MoN [P63/mmc], neutral C interstitial, under -1% of biaxial strain in the (0001) plane, 32-atom cell, Mo-rich by PET-MAD-S 1.6 (machine-learned potential) → defect formation enthalpy ΔHf 2.62 eV
CdZnTe2 [R3m], neutral Te vacancy (next to 3 Cd and 1 Zn), 28-atom cell, from the pure elements by revPBE (remark: doubtful: it includes the strain energy of another functional's geometry) → defect formation enthalpy ΔHf 1.84 eV